Simulation summary

When a neutral Ca vacancy (3-fold site) in Ag2Ca4Sr (P2_1/m) (cell size N_atoms = 28) is calculated with GGA-PBEsol, the N(E) within ~0.4 eV of EF is 0.864 states/eV per atom.
When a neutral Mn vacancy (next to 10 Mn and 2 Si) in Mn5Si (P-62m) (cell size N_atoms = 36) is calculated with r²SCAN, the N(E) within ~0.4 eV of EF is 1.022 states/eV per atom.
When Al substituting for Co in orthorhombic CoSe2 (Pnnm) (1 in 8) is calculated with HSE (remark: doubtful: the cell isn't fully relaxed), the N(E) within ~0.4 eV of EF is 0.477 states/eV per atom.
We ran r²SCAN on a neutral interstitial N atom in ZnRu2La5 (Fmmm) (cell size N_atoms = 32) and found that its N(E) within ~0.4 eV of EF is 0.810 states/eV per atom.
When SnCd3Se4 (P4/mmm) is calculated with BEEF-vdW, the N(E) within ~0.4 eV of EF is 0.161 states/eV per atom.
When Ir3PtCu4 (C2/m) is calculated with r²SCAN, the N(E) within ~0.4 eV of EF is 1.055 states/eV per atom.
We ran TM on a neutral Si vacancy (site 2 of 3) in Pt3TiCa2Si4 (P-4m2) (cell size N_atoms = 40) and found that its N(E) within ~0.4 eV of EF is 0.511 states/eV per atom.
When Au2Fe7AlZr2 (Pm) (far configuration) is calculated with HISS (remark: doubtful: the cells may be in different spin or electronic states, so their differences needn't come from the stated change), the N(E) within ~0.4 eV of EF is 0.351 states/eV per atom, the spin polarisation in the vicinity of the Fermi level is -17.11 %, the total magnetization of the cell is 35.6 μB and the largest local magnetic moment (spin contribution) is 3.118 μB.
We ran GGA-PBEsol on an Ag substitutional on Mo in MoP2 (molybdenum diphosphide) (Cmc2_1) (25% Ag doping) and found that its N(E) within ~0.4 eV of EF is 0.327 states/eV per atom.
When Pb substituting for Mg (14-fold site) in Ba4Mg3Ag (P4/mmm) (1 in 12) is calculated with TM, the N(E) within ~0.4 eV of EF is 0.950 states/eV per atom.
We ran HSE on TaTiSr2O6 (Fm-3m) and found that its N(E) within ~0.4 eV of EF is 0.172 states/eV per atom.
We ran r²SCAN on a Sn substitutional on Ga (site 1 of 5) in Ga7CuBa2 (Cmm2) (substitution level 1/21) (remark: doubtful) and found that its N(E) within ~0.4 eV of EF is 0.322 states/eV per atom.
We ran r²SCAN+SOC on W3NbSe5Te3 (Cm) and found that its N(E) within ~0.4 eV of EF is 0.358 states/eV per atom.
We ran rev-vdW-DF2 on Ru (R-3m) and found that its N(E) within ~0.4 eV of EF is 0.883 states/eV per atom.
We ran GGA-PBEsol on a Cd substitutional on Mg (next to 2 Bi and 10 Mg) in BiMnMg14 (P-6m2) (substitution level 1/42) and found that its N(E) within ~0.4 eV of EF is 0.485 states/eV per atom, its spin polarisation in the vicinity of the Fermi level is -21.91 %, its total magnetization of the cell is 10.22 μB and its largest local magnetic moment (spin contribution) is 3.788 μB.
When a Cr substitutional on Co in Heusler AlCo2Ti (substitution level 1/16) is calculated with r²SCAN, the N(E) within ~0.4 eV of EF is 0.352 states/eV per atom, the spin polarisation in the vicinity of the Fermi level is 81.09 %, the total magnetization of the cell is 11 μB and the largest local magnetic moment (spin contribution) is 2.642 μB.
When LaNiGe3 (I4mm) is calculated with r²SCAN, the N(E) within ~0.4 eV of EF is 0.250 states/eV per atom.
When a neutral Cl vacancy in PdPbCs2Cl6 (Fm-3m) (cell size N_atoms = 40) is calculated with r²SCAN, the N(E) within ~0.4 eV of EF is 0.333 states/eV per atom.
We ran GGA-PBEsol on Co3Ir5 (Cmmm) and found that its N(E) within ~0.4 eV of EF is 1.334 states/eV per atom, its spin polarisation in the vicinity of the Fermi level is 0.44 % and its largest local magnetic moment (spin contribution) is 1.143 μB.
When a Ta substitutional on Ti in In5Ti2 (P4/mbm) (substitution level 1/8) is calculated with HSE, the N(E) within ~0.4 eV of EF is 0.449 states/eV per atom.
When an O substitutional on S (next to 1 Nb and 2 Ta) in WNb2TaS8 (Pmm2) (substitution level 1/16) is calculated with SCAN+rVV10, the N(E) within ~0.4 eV of EF is 0.456 states/eV per atom.
When a neutral B interstitial in Fe3C (P6322) (24-atom cell) is calculated with HSE, the N(E) within ~0.4 eV of EF is 0.294 states/eV per atom, the spin polarisation in the vicinity of the Fermi level is -61.75 %, the total magnetization of the cell is 44.72 μB and the largest local magnetic moment (spin contribution) is 2.822 μB.
We ran HSE06+D3(BJ) on a neutral vanadium vacancy in VHf2S4Se2 (P-3m1) (cell size N_atoms = 36) and found that its N(E) within ~0.4 eV of EF is 0.154 states/eV per atom, its spin polarisation in the vicinity of the Fermi level is -5.35 %, its total magnetization of the cell is 0.974 μB and its largest local magnetic moment (spin contribution) is 1.363 μB.
When an Au substitutional on Cu (site 4 of 4) in AlCu2Ag2 (P3m1) (25% Au doping) is calculated with HSE, the N(E) within ~0.4 eV of EF is 0.234 states/eV per atom.
When RhMnSi (Pnma) is calculated with GGA-PBEsol, the N(E) within ~0.4 eV of EF is 0.585 states/eV per atom, the spin polarisation in the vicinity of the Fermi level is -28.30 % and the largest local magnetic moment (spin contribution) is 3.225 μB.
We ran vdW-DF on Cu4Pt3 (R3) and found that its N(E) within ~0.4 eV of EF is 0.668 states/eV per atom.
We ran GGA-PBEsol on neutral antisite Co on the Zn sublattice in ZnCoRhMn (F-43m) (cell size N_atoms = 32) and found that its N(E) within ~0.4 eV of EF is 1.017 states/eV per atom, its spin polarisation in the vicinity of the Fermi level is 31.93 %, its total magnetization of the cell is 31.75 μB and its largest local magnetic moment (spin contribution) is 2.970 μB.
We ran r²SCAN+SOC on InCu2Rh (P4/mmm) and found that its N(E) within ~0.4 eV of EF is 0.270 states/eV per atom.
When Cu2AgNi (P4/mmm) is calculated with HSE, the N(E) within ~0.4 eV of EF is 0.314 states/eV per atom.
When a neutral Ba vacancy in Mg6Ba2Ge3 (P31m) (cell size N_atoms = 33) is calculated with r²SCAN, the N(E) within ~0.4 eV of EF is 0.353 states/eV per atom.
When ZnPd2Mg (I4/mmm) is calculated with MS0, the N(E) within ~0.4 eV of EF is 0.243 states/eV per atom.
When La2Co2GeSi (P4mm) is calculated with HISS, the N(E) within ~0.4 eV of EF is 0.407 states/eV per atom, the spin polarisation in the vicinity of the Fermi level is 1.11 % and the largest local magnetic moment (spin contribution) is 1.806 μB.